Calculated properties

| Formula | Space group | Case | Method | Remark | Result | observed |
|---|---|---|---|---|---|---|
| Mg$_2$AsN$_3$ | Cc | - | HSE06 | - | formation energy with respect to competing phases 31 meV/atom | - |
| layered VLiO$_2$ | R$\bar{3}$m | - | r2SCAN+U+rVV10 | the magnetic order is undecided | largest atom-resolved magnetic moment 1.47 μB; saturation magnetization 0.00 T | - |
| CoFe$_3$YB | P6/mmm | - | r²SCAN | - | E$_f$ -0.2 eV atom⁻¹ | - |
| Li2UF7 | R3m | - | r²SCAN | - | E$_f$ -3.5 eV atom⁻¹ | - |
| Ni$_2$LiKO$_4$ | P2$_1$/c | - | r2SCAN+U | - | E$_f$ -1.3 eV atom⁻¹ | - |
| RbXeF$_3$ | P6$_3$/mmc | - | r²SCAN | - | calculated band gap E$_g$ 1.6 eV | - |
| Tl3PaSe4 | P2/c | - | r2SCAN+rVV10 | - | magnetization M 0.0 μ_B/atom | - |
| PtLi | P$\bar{6}$m2 | - | r²SCAN | - | shear elastic modulus 56 GPa; Young's modulus 145 GPa | - |
| D022 VNi3 | I4/mmm | - | linear response in r2SCAN | - | electron-phonon mass enhancement parameter λ at the r2SCAN level 0.19 | - |
| FeZn$_2$OCl$_5$ | Pmm2 | - | r2SCAN+U+rVV10 | - | volume 22 Å^3/atom | - |
| Pt$_5$P$_2$ | C2/c | spin-paired calculation | PBE | - | density 15.21 g/cm^3; cohesive energy 5.21 eV atom⁻¹; electronic density of states at the Fermi level N(E$_F$) 0.38 per eV per atom | - |
| Bi$_3$Na$_3$O$_8$ | Pm | - | r2SCAN+D3 | - | volume 14 Å^3/atom | - |
| platinum diselenide | P2$_1$/c | - | r2SCAN+D4 | - | calculated smallest direct bandgap minus fundamental bandgap of an isolated layer 0.09 eV; IP of the freestanding monolayer 5.68 eV; vacuum potential step across an isolated monolayer 0.00 eV; calculated bandgap difference ΔE$_g$ (isolated layer minus bulk crystal) 0.48 eV; total magnetic moment per area of an isolated single layer 0 μB per nm² | - |
| Sr3Fe9O16 | Cm | - | r²SCAN | - | calculated band gap E$_g$ 0.2 eV | - |
| MgZnS2 | P3m1 | - | PBE | - | density 2.95 g/cm^3; cohesive energy 3.29 eV atom⁻¹ | - |
| Li3CaMg2N3 | P63/mmc | - | r²SCAN | - | volume 11 Å^3/atom | - |
| Rh$_4$CaSrB$_4$ | F222 | - | r²SCAN | - | E$_f$ -0.7 eV atom⁻¹ | - |
| Pd$_2$Re$_2$TaTi$_3$ | P4/nmm | - | PBE | - | density 11.92 g/cm^3; formation energy with respect to competing phases 16 meV/atom; cohesive energy 6.36 eV atom⁻¹; electronic density of states at the Fermi level N(E$_F$) 0.83 per eV per atom | - |
| RhAuBi4 | Cm | - | r²SCAN | - | magnetization M 0.0 μ_B/atom | - |
| B$_3$AsS$_2$ | R3m | - | DD-r2SCANH with spin-orbit coupling | - | bandgap difference (lowest direct − fundamental, DD-r2SCANH) 1.34 eV | - |
| AlZn$_2$MgN$_3$ | P2/m | (001) surface plane, against: water | r²SCAN | - | ionization potential (semilocal DFT) 3.59 eV; electron affinity at the semilocal level 2.62 eV | - |
| Ti$_2$Ba$_3$O$_7$ | Fmm2 | - | r²SCAN | - | density 5.96 g/cm^3; formation energy with respect to competing phases 5 meV/atom; cohesive energy 6.28 eV atom⁻¹ | - |
| WCl3 | R-3 | - | r2SCAN+rVV10 | - | volume 22 Å^3/atom | - |
| zavaritskite (BiOF) | P4/nmm | - | r²SCAN | - | density 8.86 g/cm^3; formation energy with respect to competing phases 20 meV/atom | density 9 g/cm³ (zavaritskite, synthetic) |